Calculated properties

HSE06 run on CdZnS2 (Amm2) finished: calculated minimum vertical band gap = 1.727 eV, median of the energy distribution of optical transitions = 6.146 eV